Formula, System, Theory, Remark, (+4/0) charge transition level above the a-InGaZnO4 VBM [eV]
"near-interface O vacancy with 2 N substituted for 2 O beside it, for amorphous SiO2 on amorphous InGaZnO4", distance from interface 1 into the amorphous InGaZnO4: 0.8 Å, r²SCAN, one site in one model; includes a wider rearrangement of the stack; an unsure charge correction; the same calculation in HSE06 missed its lab check, 0.89